DFT results

compound	symmetry	case	method	remark	result
polar orthorhombic (Pca21) ZrO$_{2}$ with Ce on 12.5% of the cation sites	-	biaxially strained (0%) (111) film, one Zr$_{28}$Ce$_{4}$O$_{64}$ special quasi-random supercell, monodomain state, direction 1 the long axis and direction 3 the polar axis, with P measured from fluorite	DFT-r2SCAN	not checked against measurements	elastic stiffness constant C$_{11}$ 325 GPa; elastic stiffness constant C$_{22}$ 375 GPa; elastic stiffness constant C$_{33}$ 373 GPa; elastic stiffness constant C$_{23}$ 132 GPa; elastic stiffness constant C$_{13}$ 106 GPa; elastic stiffness constant C$_{12}$ 131 GPa
diamond cubic silicon	Fd$\bar{3}$m, cubic	$\mathrm{In_{Si}}$-$\mathrm{V_{Si}}$, total spin moment of 2 μB in the -1 charge state and 1 μB in the -2 charge state	HISS	it has rearranged away from the named sites; the spin is unsure	mass-weighted atomic displacement between the relaxed -1 and -2 charge states 2.19 amu^½ Å; largest atomic displacement between the -1 and -2 charge states 0.18 Å
gaseous InHEt2	-	name: diethylhydridoindium	ωB97X-D3(BJ)	-	In–H distance (center to ligand) 1.737 Å; In–C distance (center to ligand) 2.155 Å; C–In–C interatomic angle 120 °; smallest ∠(C–In–H) 119 °; largest ∠C–In–H 121 °
H-covered GaP(001)-2×2	-	reaction Zn(CH3)2(g) + H* → ZnCH3* + CH4(g) (exchange with a surface group; the molecule's C atom bonds to the surface group's H atom, and the rest of the molecule stays on the surface) at a surface P atom, one H adsorbed on each dimer, 1.18 nm² slab cell	r2SCAN+rVV10	-	zero-point vibrational energy (ZPVE) correction to the barrier height, measured from the adsorbed state -0.07 eV; difference in zero-point energy between the transition state and the separated reactants -0.05 eV; ZPE correction to the adsorption energy of the unreacted adsorbed state 0.03 eV; zero-point vibrational energy (ZPVE) correction to the reaction energy between separated reactants and separated products 0.06 eV
dissociation of adsorbed MoOCl$_{4}$ into adsorbed MoOCl$_{3}$ and Cl on Mo/N-terminated β-Mo$_{2}$N(001)	-	-	RPBE//rev-vdW-DF2	it probably has a faster way to split	activation energy from the adsorbed reactant 0.10 eV; TS energy vs. gas-phase reactant -4.24 eV
wurtzite GaN with Zn on 18.8% of the cation sites and compensating vacancies on 6.25% of the N sites	-	zero stress, one Ga$_{39}$Zn$_{9}$N$_{45}$ SQS supercell, best unconstrained minimum-energy path found for switching 48 f.u.	DFT (LDA)	not checked against measurements	polarization reversal barrier 97.4 meV per formula unit
gas-phase electron-impact dissociative ionization GaHI + e⁻ → I⁺ + GaH + 2e⁻	-	-	B2GP-PLYP-D3(BJ)//ωB97X-D3(BJ)	not checked against measurements	thermochemical onset at 0 K 12.05 eV
Si(110)/SiO$_{2}$ interface, model 2	-	Si dangling bond (backed by three Si, a centre of the Pb family) near the interface, 2.2 angstroms inside the silicon from interface 2	DFT-HSE06	one site in one model; this method failed its lab check	defect effective U parameter centered on charge state 0 0.61 eV
O at the metal/ceramic-type coincidence boundary joining Rh(111) to the Si-terminated (111) face of 3C-SiC	-	1 solute per 0.75 nm², 4:3 surface unit cell match, twist angle 30°, SiC strain 0.7% and 0.7%	RPBE	not checked against measurements; an idealized interface, with no sites tried inside the SiC	segregation energy at the most stable site, relative to an interstitial site in bulk Rh (negative = favorable segregation) -1.85 eV
β-Si3N4(0001) with 6.0 NH2 and 6.0 NH per nm²	-	etch step (*N)2(*NH)Ge(NH2) + HF(g) → (*N)2(*NH)GeF + NH3(g) (HF replacing NH2; Ge in place of the reacting Si atom), 1.50 nm² cell	HSE06-D3(BJ)//r2SCAN+rVV10 with a ωB97M-V cluster correction	not checked against measurements	adsorption energy E$_{ads}$ before reaction (negative = exothermic) -0.67 eV; ΔE$_{rxn}$ with reactants and products at infinite separation -0.57 eV; relative energy of the adsorbed product state (separated reactants = 0) -0.88 eV; desorption energy E$_{des}$ of the volatile product 0.32 eV
amorphous SiO2 with 4.1 OH per nm²	-	reaction OH* + triazole → C2H2N3* + H2O (triazole = 1,2,4-triazole), 1.45 nm² cell, gas at 10 Pa	transition-state theory on r2SCAN+rVV10	this method missed its lab check on sticking probabilities; one patch of a glass that a learned potential made; the slab has a lower form	activation energy for reaction out of the adsorbed state from the Arrhenius equation at 250 °C 1.39 eV; lg(A/s⁻¹) for the forward reaction of the adsorbed reactant, T = 250 °C 11.4; log10 of the rate constant from the adsorbed state in s⁻¹ at 250 °C -2.0; log10(k$_{rev}$/s⁻¹) at 250 °C 7.0; base-10 logarithm of the reactive sticking coefficient, 250 °C -8.2
CoCp(CO)2 adsorbed on Mo(110), with half a layer of O in threefold hollows (2×1)	-	0.89 intact molecules per nm²	r2SCAN+rVV10	-	shortest C_ads–Mo_surf bond distance 2.17 Å; shortest O_ads–Mo_surf bond distance 2.15 Å; largest C-O bond length change, adsorbed minus free molecule 0.162 Å; largest Co-C bond length change, adsorbed minus free molecule 0.106 Å; largest change in C-C bond length on adsorption 0.018 Å
AlN(10$\bar{1}$0) with full NH$_{2}$ coverage of the surface Al sites and full H coverage of the surface N sites (one per site)	-	reaction N-AlMe2* + NH3 → N-AlMe(NH2)* + CH4 (co-reactant's ligand exchange; following N-H* + AlMe3 → N-AlMe2* + CH4; the grafted Al is bonded to one N and one NH2 of the surface), in-plane supercell area 0.93 nm²	HSE06-D3(BJ)//r2SCAN+rVV10	not checked against measurements	E$_{ads}$ before reaction (negative = bound) -0.38 eV; energy of the separated products relative to the separated reactants -0.41 eV; ΔE$_{rxn}$ from the separated reactants to the separated products, at the most favourable site found -1.10 eV; energy change from separated reactants to products still adsorbed on the surface -0.63 eV; desorption energy of the gas-phase product 0.23 eV
clean (100) surface of TiN	-	reaction Ru(chd)(CO)3 → Ru(chd)(CO)2* + CO* (Ru(chd)(CO)3 = tricarbonyl(1,3-cyclohexadiene)ruthenium) at a full inhibitor layer of butanethiol (bound by BuSH → C4H9S* + ½ H2; 5.6 per nm²), in-plane cell area 1.78 nm²	rev-vdW-DF2//r2SCAN+rVV10	not checked against measurements; from a constrained structure, not a true saddle; the reference layer relaxed to a lower form	apparent barrier (transition state vs. separated reactants) 6.81 eV; ΔE$_{TS}$, inhibited minus uninhibited surface, each at its best site 7.27 eV
Ir(111), with a quarter layer of O in fcc hollows (2×2)	-	C atom (bonded to 2 F, and to Ir of the surface) of intact adsorbed CF2, coverage 0.98 per nm²	RPBE ΔSCF on r2SCAN+rVV10 geometries	not checked against measurements; at best metastable, as a reacted form is lower	ΔBE(C 1s) vs. C bonded to 2 F in gas-phase CF$_{2}$, after adding the work function Φ of the adsorbate-free surface -4.89 eV
clean W(110) surface	-	inhibitor layer of pinacolborane (bound by HBpin → BC6H12O2* + ½ H2), in-plane cell area 1.48 nm²	optB88-vdW//r2SCAN+rVV10	r2SCAN+rVV10 missed its lab check on layers' densities and losses; this form may be reached only by further steps	reaction energy per molecule for raising the grafting density from 0 to 0.7 nm⁻² -1.81 eV; reaction energy per molecule for raising the grafting density from 0.7 to 1.3 nm⁻² -1.90 eV; reaction energy per molecule for raising the grafting density from 1.3 to 2 nm⁻² -1.74 eV; reaction energy per molecule for raising the grafting density from 2 to 2.7 nm⁻² -0.71 eV
monolayer InSe supported on a monolayer of polar α-phase In$_{2}$Se$_{3}$	-	1×1 on 1×1 unit cells, mismatch taken up by the polar layer, its dipole directed away from InSe, which is on the side with sixfold coordination	rev-vdW-DF2 with spin-orbit coupling	not checked against measurements	valence-band offset ΔE$_{v}$ (InSe minus polar layer) 0.318 eV; InSe VBM with respect to the vacuum level below the polar layer -4.924 eV
non-crystalline InGaZnO$_{4}$ formed by cooling at 3 kelvin per picosecond	-	H atom (neighbours Ga at 1.60 Å (which has 4 O); nearest O at 2.48 and 2.48 Å) at an O vacancy holding two H (charge 0; as two H on metals; the missing O was bonded to 3 Ga; nearest metals Ga at 1.6 Å, Ga at 2.1 Å, Ga at 2.8 Å, Ga at 2.9 Å and Zn at 3.3 Å)	DFT-r2SCAN	such values missed their lab check, which had only other elements; a learned potential made the glass; includes a lasting rearrangement of the glass	²H quadrupole coupling constant C_Q 0.060 MHz; EFG asymmetry parameter η 0.30
reaction Ru(Me-amd)* + H* → Ru* + HMe-amd* on Al-terminated RuAl(100)	-	HMe-amd: N,N'-dimethylacetamidine, Me-amd: N,N'-dimethylacetamidinate	optB88-vdW//rev-vdW-DF2	the same calculation in rev-vdW-DF2 missed its lab check; the saddle is only one stage's, and another may be higher; a lower path, on which other bonds change too, may exist; DFT didn't follow the whole path	reaction barrier referenced to the separately adsorbed reactants 1.37 eV
one Si atom in Ru(10$\bar{1}$1) (substitutional site, top surface layer)	-	-	rev-vdW-DF2	this method missed its lab check on pure metals	substitution energy of Si for Ru relative to bulk Si and bulk Ru -1.79 eV; segregation energy ΔE$_{seg}$ referenced to a like site 4.4 Å beneath the surface (negative values favour this site) -1.45 eV
Li + Nb system (two neutral atoms in free space)	-	ΔE = E$_{pair}$ − ΣE_atom, lowest electronic state identified	scalar-relativistic Hartree-Fock	not checked against measurements	interaction energy at a separation of 0.1 Å 8470.8 eV; interaction energy at a separation of 0.125 Å 5854.2 eV; interaction energy at a separation of 0.15 Å 4235.7 eV; interaction energy at a separation of 0.2 Å 2464.5 eV; interaction energy at a separation of 0.25 Å 1598.5 eV; interaction energy at a separation of 0.3 Å 1107.2 eV
oxygen-deficient m-Hf$_{0.5}$Zr$_{0.5}$O$_{2}$, S.G. P21/c, 1.56% of the oxygen sublattice vacant without charge compensation	-	in-plane cell vectors of the polar phase's (001) plane scaled by 0% biaxial strain, own orientation of lowest energy, one special quasi-random Hf$_{16}$Zr$_{16}$O$_{63}$ cell	DFT-r2SCAN	not checked against measurements	direction-averaged clamped-strain static permittivity 18.9; static permittivity normal to the film at fixed strain, with its long axis along the film's normal and its twofold axis in the film's plane 15.7; mean electronic dielectric constant 4.90; smallest principal component of the clamped static dielectric tensor 15.3; middle principal static relative permittivity at fixed strain 20.3; ε$_{max}$^S (static, largest principal value) 21.1
Pca2₁ ZrO$_{2}$	-	(111) film with ε$_{xx}$ = ε$_{yy}$ = 0% in the film plane, monodomain, index 1 for the long axis, index 3 for the polarization direction relative to fluorite	DFT-PBEsol	not checked against measurements	piezoelectric modulus e$_{33}$ -1.57 C/m²; piezoelectric modulus e$_{31}$ -1.57 C/m²; piezoelectric modulus e$_{32}$ -1.81 C/m²; piezoelectric modulus e$_{15}$ -0.26 C/m²; piezoelectric modulus e$_{24}$ 0.78 C/m²
Cu(hfac) adsorbed on Cu(111)	-	hfac: hexafluoroacetylacetonate	rev-vdW-DF2	-	net charge of the adsorbed species by Bader analysis -0.32 e; work function change upon adsorption at one adsorbate per 1.41 nm² 0.28 eV; highest harmonic vibrational frequency of the adsorbate 3157 cm-1
[Ge(C$_{3}$H$_{2}$O$_{4}$)(OH)$_{4}$]²⁻ anion in water	-	trigonal bipyramidal, singlet, ligand bound by 1 carboxyl O; ligand, in any protonation state: malonate	ωB97M-V/SMD//B3LYP-D4 with no outer waters	-	E$_{HOMO}$ -9.537 eV; LUMO level (possibly a diffuse orbital) 0.822 eV; solvation energy from a continuum solvent model -781.0 kJ mol⁻¹; magnitude of the dipole moment with the center of mass as origin 10.80 D
amorphous In-Ga-Zn oxide (In:Ga:Zn = 2:1:1)	-	In atom (bonded to 6 O; 3.67 Å from the defect) at an O vacancy holding one H (charge -1; as H on metal; the missing O was bonded to 2 In and 2 Zn; nearest metals Zn at 1.5 Å, In at 2.1 Å, In at 2.2 Å, Zn at 2.4 Å and In at 3.4 Å)	LAK on r2SCAN geometries	such values missed their lab check, which had only other elements; a learned potential made the glass; it may ionize in a larger cell; metals trap two of the electrons, and in HSE06 such forms are almost never as stable as charge +1; the sign means little, as η is near 1	¹¹⁵In quadrupolar coupling constant C_Q 177 MHz
dangling bond of N3≡Ga• type near the Al$_{0.25}$Ga$_{0.75}$N(0001)/Al$_{2}$O$_{3}$ interface	-	0.9 Å into the Al0.25Ga0.75N from interface 1, the Ga face, (0001), of Al0.25Ga0.75N against Al2O3, total charge 0, reaction: Ga• + HF → Ga-F + H	LC-ωPBE	one path at one site in one model; the released atom ends up bonded, not free; not checked against measurements	saddle-point energy relative to the neutral dangling bond and HF at infinite separation 1.22 eV; E$_{FS}$ relative to neutral DB + HF(g) 0.57 eV; reaction energy from isolated reactants to isolated products 0.23 eV
a-HfO$_{2}$/a-In$_{2}$O$_{3}$ interface with a nearby oxygen vacancy	-	0.5 Å into the amorphous In2O3 from interface 2, total charge +1, reaction: H in the O vacancy → the vacancy + H on a nearby anion	DFT-HSE06	one path at one site in one model; an end point may not be fully relaxed; may include a change elsewhere in the stack; not checked against measurements	energy barrier from the initial state to the transition state 1.01 eV
monoclinic β-Ga$_{2}$O$_{3}$ (C2/m) with 2.5% of the Ga atoms replaced by W (9.5×10²⁰ cm⁻³)	-	neutral dopant in a periodic supercell, site coordinated by 6 O, undoped r2SCAN lattice parameters, without SOC	DFT-r2SCAN	not checked against measurements; dopant states pin the Fermi level, so the carrier count is an estimate	net magnetic moment per dopant 2.92 μ_B; local magnetization on W 2.22 μ_B; spin magnetic moment on the atoms coordinating W 0.11 μ_B
trinickel aluminide (Ni$_{3}$Al)	Pm$\bar{3}$m, cubic	H hopping between interstitial positions, at the top of the highest barrier on the 3D diffusion pathway, 2 Ni and 1 Al neighboring H	DFT-r2SCAN	run without spin, though r2SCAN would give the crystal moments; rough, from a coarse k-mesh	defect relaxation volume 3.6 Å³
the reaction SiCl3I* → SiCl2I* + Cl* on Si-terminated tetragonal WSi2(112)	-	-	optB88-vdW//rev-vdW-DF2	not checked against measurements	energy change of the surface reaction, each species adsorbed on its own -1.57 eV
Ti-doped m-HfO$_{2}$ (P21/c), 25 cat% Ti	-	relaxed lattice parameters and positions (zero stress), one Hf$_{24}$Ti$_{8}$O$_{64}$ SQS, no configurational averaging	DFT-PBEsol	not checked against measurements	relative energy with respect to the ferroelectric Pca2_1 phase -81.2 meV per formula unit